[ωB97M-V//ωB97X-D3(BJ)] the gas-phase dissociation SnH2(tBu)⁺ → SnH2 + tBu⁺ (remark: not checked against measurements): reaction energy for dissociation at 0 K = 1.11 eV
[ωB97M-V//ωB97X-D3(BJ)] the gas-phase dissociation SrBr2⁻ → SrBr⁻ + Br (remark: not checked against measurements): reaction energy for dissociation at 0 K = 4.15 eV
[ωB97M-V//ωB97X-D3(BJ)] gas-phase dissociation GeF4(SMe2)⁻ (in loosely held pieces) → GeF4⁻ + Me2S (remark: not checked against measurements): reaction energy for dissociation at 0 K = 0.35 eV
[ωB97M-V//ωB97X-D3(BJ)] loss of O⁻ from gaseous RuO₂Br₂⁻ to give RuOBr₂ (remark: not checked against measurements; unsure, as CCSD(T) disagrees; a ground state's spin is unsure): reaction energy for dissociation at 0 K = 5.65 eV
[ωB97M-V//ωB97X-D3(BJ)] loss of Cl⁻ from gaseous B(GeH₃)Cl₂⁻ to give B(GeH₃)Cl (remark: not checked against measurements): reaction energy for dissociation at 0 K = 2.27 eV
[ωB97M-V//ωB97X-D3(BJ)] gas-phase dissociation BH2Me⁺ → BH2⁺ + CH3 (remark: not checked against measurements): reaction energy for dissociation at 0 K = 1.91 eV
[ωB97M-V//ωB97X-D3(BJ)] the gas-phase dissociation Ir(hfac)(CO)⁻ → Ir(CO) + hfac⁻, hfac: hexafluoroacetylacetonato (remark: not checked against measurements): reaction energy for dissociation at 0 K = 2.10 eV
[ωB97M-V//ωB97X-D3(BJ)] gas-phase dissociation MgCl(NEt2)⁺ → Mg(NEt2) + Cl⁺ (remark: not checked against measurements): reaction energy for dissociation at 0 K = 10.61 eV
[ωB97M-V//ωB97X-D3(BJ)] gas-phase elimination of atomic chlorine from TiCl₄(NH₃)⁺ yielding TiCl₃(NH₃)⁺ (remark: not checked against measurements): reaction energy for dissociation at 0 K = 0.73 eV
[ωB97M-V//ωB97X-D3(BJ)] gas-phase dissociation LiMe⁺ → Li⁺ + CH3 (remark: not checked against measurements): reaction energy for dissociation at 0 K = 0.58 eV
[ωB97M-V//ωB97X-D3(BJ)] loss of O⁻ from gaseous RhOCl⁻ to give RhCl (remark: not checked against measurements; unsure, as CCSD(T) disagrees): reaction energy for dissociation at 0 K = 5.10 eV
[ωB97M-V//ωB97X-D3(BJ)] the gas-phase dissociation TiClBr3⁻ → TiBr3⁻ + Cl (remark: not checked against measurements; unsure, as CCSD(T) disagrees): reaction energy for dissociation at 0 K = 4.40 eV
[ωB97M-V//ωB97X-D3(BJ)] gas-phase dissociation Ga(OAc)2⁻ (rearranged) → Ga(OAc) + OAc⁻ (remark: not checked against measurements): reaction energy for dissociation at 0 K = 1.44 eV
[ωB97M-V//ωB97X-D3(BJ)] gas-phase dissociation RuMe(CO)⁻ → RuMe⁻ + CO (remark: not checked against measurements; a ground state's spin is unsure; spin-contaminated): reaction energy for dissociation at 0 K = 2.27 eV
[ωB97M-V//ωB97X-D3(BJ)] gas-phase dissociation RuCpMe(CO)2⁺ → RuCp(CO)2⁺ + CH3 (remark: not checked against measurements): reaction energy for dissociation at 0 K = 1.41 eV
[ωB97M-V//ωB97X-D3(BJ)] the gas-phase dissociation CoCl2(NH3)⁺ → CoCl2⁺ + NH3 (remark: not checked against measurements): reaction energy for dissociation at 0 K = 2.53 eV
[ωB97M-V//ωB97X-D3(BJ)] gas-phase dissociation AlMeCl2⁺ → AlMeCl + Cl⁺ (remark: not checked against measurements): reaction energy for dissociation at 0 K = 7.93 eV
[ωB97M-V//ωB97X-D3(BJ)] gas-phase dissociation Ni(CO)3(CNMe)⁻ → Ni(CO)3 + CNMe⁻ (as loosely held pieces), CNMe: methyl isocyanide (remark: not checked against measurements; the double hybrid and the other functionals disagree; the ion is at best metastable; a dipole-bound anion wouldn't show in this basis): reaction energy for dissociation at 0 K = 1.14 eV
[ωB97M-V//ωB97X-D3(BJ)] formation of the InCl(NH₂)⁻ product ion from gas-phase InCl(NH₂)₂⁻ by NH₂ loss (remark: not checked against measurements): reaction energy for dissociation at 0 K = 1.54 eV
[ωB97M-V//ωB97X-D3(BJ)] the gas-phase dissociation WF4(NH2)⁻ → WF4 + NH2⁻ (remark: not checked against measurements): reaction energy for dissociation at 0 K = 4.46 eV
[ωB97M-V//ωB97X-D3(BJ)] Pt(CO)₂(NH₃)⁺ → NH₃⁺ + Pt(CO)₂ (gas phase) (remark: not checked against measurements): reaction energy for dissociation at 0 K = 3.27 eV
[ωB97M-V//ωB97X-D3(BJ)] the gas-phase dissociation SiMe3(NHMe)⁺ → SiMe2(NHMe)⁺ + CH3 (remark: not checked against measurements): reaction energy for dissociation at 0 K = 1.33 eV
[ωB97M-V//ωB97X-D3(BJ)] gas-phase dissociation GaCl3(thf)⁺ → GaCl3 + THF⁺, thf: tetrahydrofuran (remark: not checked against measurements): reaction energy for dissociation at 0 K = 0.44 eV
[ωB97M-V//ωB97X-D3(BJ)] gas-phase dissociation OSiMe3⁺ (rearranged) → SiMe3⁺ + O, parent molecule: trimethylsiloxyl radical (remark: not checked against measurements): reaction energy for dissociation at 0 K = 5.16 eV